Q: What does HSE06 hybrid DFT give for v<sub>Si</sub> (q = 0) (site 4 of 9) in Sn<sub>7</sub>Si<sub>9</sub> in Cm (48-atom cell, Si-rich) (remark: doubtful: it includes the strain energy of another functional's geometry)?
A: The formation energy E<sub>f</sub> is 0.04 eV.

Q: What does DFT (PBEsol) give for Cu substituting for Co in FeCo2F6 in P-31m (1 in 6)?
A: The electronic density of states near the Fermi level (within about 0.4 eV) is 0.905 states/eV per atom, the spin polarization around the Fermi energy is -4.07 %, the total spin moment m<sub>s</sub> of the cell is 0.324 Bohr magnetons and the maximum site-projected spin moment is 3.688 Bohr magnetons.

Q: What does r2SCAN+SOC give for Li<sub>Cu</sub> (site 6 of 7) in Pt<sub>5</sub>Cu<sub>7</sub> in P3m1 (4.76% Li)?
A: The electronic density of states near the Fermi level (within about 0.4 eV) is 0.472 states/eV per atom.

Q: What does r2SCAN meta-GGA give for Sr<sub>2</sub>SnO<sub>2</sub>S<sub>2</sub> in C2/m?
A: The E<sub>f</sub> is -2.16 eV atom⁻¹.